Simulation summary

Crystal & Symmetry & Functional & Result \\
\hline
YScAl4N6 & Cm & GGA-PBEsol & enthalpy of formation -1.5 eV atom⁻¹ \\
Ag5NiSn2 & Pmmn & PET-OMat-S (machine-learned potential) & bulk modulus B 80 GPa \\